| compound | symmetry | case | method | remark | result |
|---|---|---|---|---|---|
| an adatom of Pd on free-standing monolayer 1T-ZrS2 | - | - | r2SCAN+rVV10+SOC | such values missed their lab check | (0/+1) donor level above the valence band 0.01 eV; (0/+1) donor level below the conduction band 1.48 eV; (+1/0) charge transition level relative to the vacuum level -6.75 eV |
| loss of one H atom from adsorbed CH3CH(CH3)OH to the Ir(111) surface, leaving CH3C(CH3)OH* and H*, at a CO precoverage of 7.8 per nm² | - | simulation cell of 1.03 nm² in the surface plane | optB88-vdW//rev-vdW-DF2 | the same calculation in rev-vdW-DF2 missed its lab check on clean surfaces' barriers; the barrier may be too high, as the path starts above the reactants' lowest state; the layer rearranges into a higher form than its reference, and a lower one may exist; the barrier may be too low, as DFT didn't follow the whole path; any barrier to entering the layer is left out | transition-state energy referenced to the vapour-phase reactant 0.12 eV |
| *WOF4 + *H → *WOF3 + *HF on tetragonal WSi2(112), Si-terminated, with 7.2 H/nm² preadsorbed | - | simulation cell of 1.24 nm² in the surface plane | r2SCAN+rVV10//rev-vdW-DF2 | the same calculation in rev-vdW-DF2 missed its lab check on clean surfaces' barriers; the layer rearranges into a higher form than its reference, and a lower one may exist | activation energy relative to the separately adsorbed reactants 1.47 eV |
| GaN(0001), with three F for every four top Ga atoms | - | etch step *GaF2 + HF(g) → *GaF2-F + H (on 1 N) (HF splitting its H-F bond), 1.05 nm² cell | r2SCAN+rVV10 | the polar slab has an unscreened field | Bader charge on the reacting N atom in the transition state -1.65 e; Bader charge on the reacting Ga atom in the transition state 1.85 e; Bader charge on the reacting F atom in the transition state -0.70 e; Bader charge on the reacting H atom in the transition state 0.61 e |
| Cu(acac)2 adsorbed on Al-terminated θ-CuAl2(001) precovered with 15.9 Al per nm² | - | 1.83 nm² cell, acac: acetylacetonate | r2SCAN+rVV10//rev-vdW-DF2 | the same calculation in rev-vdW-DF2 missed its lab check on clean surfaces; a bond is so stretched that an adsorbate may be little more than its pieces; an adsorbed state may be short-lived; it may split as it lands; the surface itself rearranges; the clean surface was searched harder than the layer | change in adsorption energy relative to the clean surface (positive = weaker binding) 0.35 eV |
| pristine β-Ga2O3(010) | - | surface Ga atom (bonded to 3 O, and to O of the adsorbate; 0.2 Å below the adsorbate-free surface's top heavy atom) beside intact adsorbed hexafluoroacetylacetone (enol), surface coverage 0.73 nm⁻² | PBEsol ΔSCF on r2SCAN+rVV10 geometries | its lab check passed, but had no case like this; the surface is metastable, as it has a lower form; its calibration, in a metal, may not carry over; at best metastable, as a reacted form is lower; a bond of the surface opens | Ga 2p3/2 BE (vs. E_vac of the adsorbate-free surface, one-point calibration to experiment) 1122.98 eV |
| clean α-Al2O3(0001) | - | S atom (in F3S; bonded to 3 F, and to O of the surface) of reacted SF4 (split into F3S (on O) and F (on Al)), surface coverage 0.73 nm⁻² | r2SCAN ΔSCF on r2SCAN+rVV10 geometries | not checked against measurements; other products may be lower; less sure, as electrons probably drifted into a level that the hole pulls down | S 2p3/2 CLS relative to S coordinated to 4 F in an isolated SF4 molecule -2.44 eV; final-state component ΔE_final of the S 2p3/2 shift from S bonded to 4 F in SF4 gas -2.01 eV |
| non-crystalline In-Zn oxide of metal composition In:Zn = 2:1 | - | In atom (bonded to 5 O; 3.83 Å from the defect) at interstitial H (charge -1; as H on metal; nearest metals In at 1.8 Å, In at 1.9 Å, In at 3.0 Å, In at 3.4 Å and Zn at 3.7 Å) | DFT-r2SCAN | not checked against measurements; a learned potential made the glass; usually not the lowest form at this charge; includes a lasting rearrangement of the glass; without the cell's charged background, about 0.2 eV higher per unit of positive charge; with the core hole its sign may differ | In 1s BE shift (initial state only) vs. mean In BE of the defect-free film 0.42 eV; initial-state contribution to the In 1s binding energy shift, referenced to the same atom with no defect present 0.09 eV |
| monoclinic As2Te3 | - | bismuth dopant on a tellurium site (Bi_Te), 4i site, CN = 3 (As), mean d = 2.80 Å | DFT-HSE06 | this charge state isn't settled | shortest Bi–As bond length, q = +1 2.82 Å; Bi dopant offset from the lattice site at q = +1 0.92 Å; shortest Bi–As bond length, q = -1 2.83 Å; Bi dopant offset from the lattice site at q = -1 0.39 Å |
| the reaction MoO2Br2* → MoOBr2* + O* on Si-terminated tetragonal MoSi2(112) precovered with 6.5 Br per nm² | - | 1.24 nm² cell | harmonic transition-state theory on rev-vdW-DF2 | this method missed its lab check on clean surfaces' barriers; the surface itself rearranges; it may split as it lands; the layer has a lower arrangement that the search missed; the saddle has no imaginary mode on a rigid slab; may be too fast, as any rise to the separated fragments isn't counted | decadic logarithm of the forward rate coefficient in s⁻¹ at 200 °C 0.9; decadic logarithm of the forward rate coefficient in s⁻¹ at 300 °C 3.0; decadic logarithm of the forward rate coefficient in s⁻¹ at 400 °C 4.5 |
| In–As bond cleavage in In(OH)2(H2O)-AsH2 (a cluster model of InAs) by HF in aqueous solution | - | 4 extra explicit H2O, [etchant] = 1 M, incoming ligand coordinates to the metal first | r2SCAN-D4/SMD//B3LYP-D4 | this method missed its lab check; the metal has fewer neighbors than in many solids, so may react far more easily than its film; the metal may hold too few waters; ωB97M-V's barriers on metals are below measured ones | Gibbs free energy barrier at 25 °C (largest rise from the reactants or any preceding minimum, including off-path minima) 88.1 kJ mol⁻¹; log10 of the pseudo-first-order Eyring rate constant per bond in s⁻¹ at 25 °C and 1 mol/L etchant -2.6 |
| titanium interstitial in amorphous Al3O3N | - | +3 charge state, average over supercells | DFT-r2SCAN | not checked against measurements; a learned potential made the glass; a lower path may be missing; the glass settles at the lowest site, which raises the barrier | migration energy barrier to a distance of 10 Å, referenced to the lowest site 3.33 eV |
| InAl3As4 | P-43m | ruthenium dopant on an indium site (Ru_In), atomically ordered alloy | r2SCAN with HSE06 band edges | a charge may not be stable | lower end of the stable charge-state range -2 e |
| α-cristobalite SiO2(101) slab bearing 4.9 single silanols (≡Si-OH) per square nanometer of surface | - | band of the skeletal bend at CH bonded to two C and Ru (mixed with the bend of CH bonded to two C and Ru; skeletal bend at Ru bonded to five C and two O; the higher in wavenumber of 2 such; one mode per cell) at the reacting site before the step O-Ru(EtCp)* + N2H4 → O-Ru(NHNH2)* + EtCpH (earlier: Ru(EtCp)(dmpd) binds at O-H and loses dmpd as Hdmpd; dmpd = 2,4-dimethylpentadienyl), lateral cell size 1.6 nm² | DFT-PBEsol | such values missed their lab check in r2SCAN+rVV10; another conformer than in r2SCAN+rVV10 | band position (harmonic approximation) 795 1/cm |
| amorphous InGaZnO4 (cooled at 270 K/ps) | - | In atom (neighbours O at 2.03, 2.18, 2.19, 2.20, 2.23 and 2.28 Å; nearest metal Ga at 3.11 Å; 4.41 Å from the defect) at an O vacancy with one H 3.7 Å away (charge 0; as H on metal; the missing O was bonded to 2 In and 1 Ga; the metals nearest to the vacant site are In at 2.0 Å, Zn at 2.2 Å, Zn at 2.6 Å, Zn at 2.7 Å and Ga at 2.9 Å) | LAK on r2SCAN geometries | a learned potential made the glass; it may ionize in a larger cell | s-channel spin population in the atom's projector augmented-wave sphere 0.003 electrons; p-orbital spin population in the atom's PAW sphere 0.002 electrons; on-site d spin population (PAW sphere) 0.000 electrons |
| bixbyite In2O3 | - | silver dopant on an indium site (Ag_In), at the In site with 6 O neighbors (average distance 2.18 Å), spin moment 1 μB in the +1 charge state and 0 μB in the 0 charge state, with the 0 charge state in a metastable structure | DFT-r2SCAN | a lower electronic state was found; the host also self-traps holes; such energies were too low in their lab check | E_em^vert (h⁺ capture, initial q = 0) 0.05 eV; vertical optical transition energy for hole ionization at q = +1 1.53 eV |
| amorphous In-Ga-Zn oxide (In:Ga:Zn = 4:1:1) | - | O atom (bonded to 3 In; to 4 In without the defect; 3.08 Å from the defect) at an O vacancy holding one H (charge -1; as H on metal; the missing O was bonded to 2 In, 1 Ga and 1 Zn; nearest metals In at 1.7 Å, Ga at 1.8 Å, Zn at 2.3 Å, In at 2.5 Å and Zn at 3.8 Å) | HSE06 on r2SCAN geometries | such values missed their lab check; a learned potential made the glass; metals trap two of the electrons, and in HSE06 such forms are almost never as stable as charge +1 | ¹⁷O quadrupolar coupling constant C_Q 1.92 MHz |
| gaseous Sc(NMe2)3 | - | name: tris(dimethylamido)scandium | ωB97X-D3(BJ) | - | ZPE 6.663 eV |
| bare InSb(110) | - | reaction H2S(g) → SH* + H* (dissociative adsorption; SH goes to the In atom and H to the Sb atom) at two bonded surface atoms (bare In and bare Sb), 1.80 nm² slab cell | r2SCAN+rVV10 | - | Bader charge on the reacting Sb atom in the transition state -0.30 e; Bader charge on the reacting In atom in the transition state 0.69 e; Bader charge on the reacting S atom in the transition state -0.36 e; Bader charge on the reacting H atom in the transition state -0.10 e |
| otherwise clean InAs(110) surface | - | reaction SH* → S* + H* (decomposition of an adsorbed fragment; the group's H moves to a surface As atom that is three or more bonds from its site, and its S atom bonds to a surface In atom that is two bonds from its site) at two bonded surface atoms (In-SH and As-H), 1.57 nm² slab cell | r2SCAN+rVV10 | this method missed its lab check on barriers | activation barrier 0.92 eV; ΔE‡_rev (referenced to an intermediate) 0.04 eV |
| HfZrO4 | Pc | Sc on Hf's site next to Y on Zr's site, polar orthorhombic phase, Hf and Zr in alternate (001) planes, charge -1, spin 1/2, about C1 symmetry, nucleus: Zr with 7 O at 1.99 to 2.27 Å, 3.13 Å from the atom with the most spin | DD-PBE0 on HSE06 geometries | this charge is never the stable one; the isotropic part is numerically unsure by about 3 MHz; the isotropic part lacks core polarization | isotropic hyperfine parameter a for zirconium-91 2.21 MHz |
| bare W(110) | - | Si atom (bonded to 2 H, and to 3 W of the surface) of intact adsorbed Si2H6, coverage 0.88 per nm² | PBEsol ΔSCF on r2SCAN+rVV10 geometries | its lab check passed, but had no case like this; partly dissociated, with a bond stretched by over 18%; at best metastable, as a reacted form is lower | BE(Si 2p3/2) relative to the Fermi edge with single-line experimental calibration 100.00 eV |
| Ge(110), with one F on each top Ge atom | - | etch step (*Ge)(*GeF)2GeF + NH3(g) → (*Ge)(*GeF)2Ge(NH2) + HF(g) (NH3 replacing F), 1.36 nm² cell | RPBE//r2SCAN+rVV10 | r2SCAN+rVV10 missed its lab check on barriers | E_a from the adsorbed state 0.84 eV; energy of the transition state relative to the isolated reactants 0.37 eV; reverse reaction barrier with an intermediate as the initial state 0.16 eV; overall barrier height with desorption, max(E_j − E_i) for state j after state i 0.84 eV |
| aqueous cleavage of the Si-H bond of Si(OH)-H on an edge of a ten-atom cage cut from silicon and capped with H, as on a (100) face (a cluster model of silicon) by HF with H3O⁺ | - | associative route in 1 M pre-associated etchant with 3 extra explicit solvent waters, an alternative to the lowest-lying route located | r2SCAN-D4/SMD//B3LYP-D4 | this method missed its lab check | effective activation Gibbs energy at 25 °C (maximum rise above the lowest preceding minimum, reactants included) 66.4 kJ mol⁻¹ |